Calculated properties

Within HSE06, Al substituting for Si in Rh4NiSi2 (R-3m) (1 in 8) is found to have a density of states within about 0.4 eV of the Fermi energy of 0.328 states/eV per atom and a degree of spin polarisation around EF of -9.81 %.